monoclinic ZnCu2SiTe3S (Pc) / r²SCAN / mass per unit volume 5.454 g/cc / average nearest-neighbor distance 2.373 angstrom / cell length a 6.763 angstrom / b-axis lattice constant 7.072 angstrom / c 10.49 angstrom / lattice parameter β (conventional cell) 129.6 deg
orthorhombic MoRu4Al3 (Cmmm), Cmmm order with 42% unlike pairs / r²SCAN / mass per unit volume 8.831 g/cc / average nearest-neighbor distance 2.592 angstrom / cell length a 6.015 angstrom / b-axis lattice constant 12.06 angstrom / c 6.024 angstrom
orthorhombic LaCoAl4 (Cmcm) / r²SCAN / mass per unit volume 4.630 g/cc / average nearest-neighbor distance 2.582 angstrom / cell length a 4.132 angstrom / b-axis lattice constant 16.04 angstrom / c 6.618 angstrom / d_avg (Al site to first-shell neighbours) 2.849 angstrom [experimental value: LaCoAl4 (orthorhombic, Pmma): density 4.61 g/cm³]
cubic SrPtAl (P213) / r²SCAN / mass per unit volume 6.794 g/cc / average nearest-neighbor distance 2.662 angstrom / cell length a 6.715 angstrom / Al-site bond length averaged over the 3 nearest neighbours 2.436 angstrom
tetragonal Ca3HfMoO7 (I4mm) / r²SCAN / mass per unit volume 5.301 g/cc / average nearest-neighbor distance 2.103 angstrom / cell length a 3.973 angstrom / c 20.11 angstrom / Mo-site bond length averaged over the 6 nearest neighbours 1.998 angstrom
ZrSeTe (P3m1) / r2SCAN+D3(BJ) / mass per unit volume 5.838 g/cc / average nearest-neighbor distance 2.759 angstrom
orthorhombic IrAlO4 (Pmmm), Pmmm order with 50% unlike pairs / r²SCAN / mass per unit volume 7.969 g/cc / average nearest-neighbor distance 1.898 angstrom / cell length a 6.026 angstrom / b-axis lattice constant 6.253 angstrom / c 6.264 angstrom
cubic NbO2 (Fm-3m) / r²SCAN / mass per unit volume 6.755 g/cc / average nearest-neighbor distance 2.152 angstrom / cell length a 4.971 angstrom / minimum pair distance r_min around Nb sites 2.152 angstrom [experimental value: NbO2 (I41/a): density 5.9 g/cm³ (single crystal, 293 K)]